Calculations on the orthorhombic AlTaO<sub>4</sub> (010)/tetragonal HgCdTe<sub>2</sub> (001) [zincblende (100)] heterointerface with r²SCAN+rVV10 with HSE06 band edges yield a valence band discontinuity ΔE<sub>v</sub> (positive if higher in AlTaO<sub>4</sub>) of -1.99 eV and a conduction band discontinuity ΔE<sub>c</sub> (positive if higher in AlTaO<sub>4</sub>) of 2.56 eV.
Calculations on P63mc CuI(11-20) on Pcca BiGaO3(100) with r²SCAN+rVV10 with HSE06 band edges yield a valence band discontinuity ΔE<sub>v</sub> (positive if higher in CuI) of 2.19 eV and a conduction band discontinuity ΔE<sub>c</sub> (positive if higher in CuI) of 1.84 eV.
Calculations on the tetragonal SrO<sub>2</sub> (001)/rhombohedral NaInSe<sub>2</sub> (10-14) heterointerface with r²SCAN+rVV10 with HSE06 band edges yield a valence band discontinuity ΔE<sub>v</sub> (positive if higher in SrO<sub>2</sub>) of -0.54 eV and a conduction band discontinuity ΔE<sub>c</sub> (positive if higher in SrO<sub>2</sub>) of 2.38 eV.
Calculations on Pnma YCuS2(100) on I41/a CaZnF4(101) with r²SCAN+rVV10 with HSE06 band edges yield a valence band discontinuity ΔE<sub>v</sub> (positive if higher in YCuS<sub>2</sub>) of 4.99 eV and a conduction band discontinuity ΔE<sub>c</sub> (positive if higher in YCuS<sub>2</sub>) of -0.18 eV.
With r²SCAN+rVV10 with HSE06 band edges, we obtain for the tetragonal ZnGa<sub>2</sub>Se<sub>4</sub> (001)/tetragonal ZrO<sub>2</sub> (001) heterointerface a valence band discontinuity ΔE<sub>v</sub> (positive if higher in ZnGa<sub>2</sub>Se<sub>4</sub>) of 3.13 eV and a conduction band discontinuity ΔE<sub>c</sub> (positive if higher in ZnGa<sub>2</sub>Se<sub>4</sub>) of -0.14 eV.
With r²SCAN+rVV10, we obtain for the cubic InP (111)A/cubic AlSb (111)B heterointerface, lattice match 3 (remark: not checked against measurements) a valence band discontinuity ΔE<sub>v</sub> (positive if higher in InP) of -0.60 eV and a conduction band discontinuity ΔE<sub>c</sub> (positive if higher in InP) of -0.81 eV.
With r²SCAN+rVV10 with HSE06 band edges, we obtain for the orthorhombic SrSnO<sub>3</sub> (010)/tetragonal Cu<sub>2</sub>CdGeSe<sub>4</sub> (001) heterointerface a valence band discontinuity ΔE<sub>v</sub> (positive if higher in SrSnO<sub>3</sub>) of -1.39 eV and a conduction band discontinuity ΔE<sub>c</sub> (positive if higher in SrSnO<sub>3</sub>) of 1.35 eV.
Calculations on the cubic Ge (111)/cubic Si (111) heterointerface with r²SCAN+rVV10 with dielectric-dependent hybrid r²SCAN band edges (remark: not checked against measurements) yield a valence band discontinuity ΔE<sub>v</sub> (positive if higher in Ge) of 0.78 eV and a conduction band discontinuity ΔE<sub>c</sub> (positive if higher in Ge) of 0.28 eV. Measurements on the interface of Ge with Si find a valence band offset of 0.17 eV (in size, disordered overlayer deposited at room temperature, same for both growth sequences). Measurements on the interface of Si with Ge find a conduction band offset of 0.26 eV (in size, capacitance-voltage).
With r²SCAN+rVV10 with HSE06 band edges, we obtain for the tetragonal CdSnAs<sub>2</sub> (110)/tetragonal AlInAs<sub>2</sub> (100) [zincblende (110)] heterointerface (remark: not checked against measurements) a valence band discontinuity ΔE<sub>v</sub> (positive if higher in CdSnAs<sub>2</sub>) of 0.27 eV and a conduction band discontinuity ΔE<sub>c</sub> (positive if higher in CdSnAs<sub>2</sub>) of -0.94 eV.
Calculations on the cubic AgI (100)/tetragonal InGaSb<sub>2</sub> (001) [zincblende (100)] heterointerface, lattice match 4 with HSE06 (remark: not checked against measurements) yield a valence band discontinuity ΔE<sub>v</sub> (positive if higher in AgI) of -0.82 eV and a conduction band discontinuity ΔE<sub>c</sub> (positive if higher in AgI) of 1.34 eV.
With r²SCAN+rVV10 with HSE06 band edges, we obtain for the cubic Bi<sub>4</sub>Ge<sub>3</sub>O<sub>12</sub> (100)/SiO<sub>2</sub> (001) [I-42d] heterointerface a valence band discontinuity ΔE<sub>v</sub> (positive if higher in Bi<sub>4</sub>Ge<sub>3</sub>O<sub>12</sub>) of 1.29 eV.
With r²SCAN+rVV10 with HSE06 band edges, we obtain for the trigonal MgAl<sub>2</sub>C<sub>2</sub> (0001)/tetragonal SnF<sub>4</sub> (001) heterointerface a valence band discontinuity ΔE<sub>v</sub> (positive if higher in MgAl<sub>2</sub>C<sub>2</sub>) of 4.13 eV and a conduction band discontinuity ΔE<sub>c</sub> (positive if higher in MgAl<sub>2</sub>C<sub>2</sub>) of 1.11 eV.
Calculations on the cubic SiGe (110)/cubic CuCl (110) heterointerface with HSE06 (remark: this method missed its lab check) yield a valence band discontinuity ΔE<sub>v</sub> (positive if higher in SiGe) of 1.01 eV and a conduction band discontinuity ΔE<sub>c</sub> (positive if higher in SiGe) of -0.32 eV.
Calculations on the tetragonal ZnGeAs<sub>2</sub> (110)/tetragonal AlInAs<sub>2</sub> (112) [zincblende (110)] heterointerface, lattice match 2 with r²SCAN+rVV10 with HSE06 band edges (remark: not checked against measurements) yield a valence band discontinuity ΔE<sub>v</sub> (positive if higher in ZnGeAs<sub>2</sub>) of 0.30 eV and a conduction band discontinuity ΔE<sub>c</sub> (positive if higher in ZnGeAs<sub>2</sub>) of -0.08 eV.
With r²SCAN+rVV10, we obtain for the cubic SiGe (110)/tetragonal InGaP<sub>2</sub> (100) [zincblende (110)] heterointerface, lattice match 3 (remark: this method missed its lab check) a valence band discontinuity ΔE<sub>v</sub> (positive if higher in SiGe) of 0.55 eV and a conduction band discontinuity ΔE<sub>c</sub> (positive if higher in SiGe) of -0.15 eV.
With HSE06, we obtain for the cubic ZnTe (110)/tetragonal AgAlTe<sub>2</sub> (110) heterointerface, lattice match 2 (remark: this method missed its lab check) a valence band discontinuity ΔE<sub>v</sub> (positive if higher in ZnTe) of -0.14 eV and a conduction band discontinuity ΔE<sub>c</sub> (positive if higher in ZnTe) of -0.07 eV.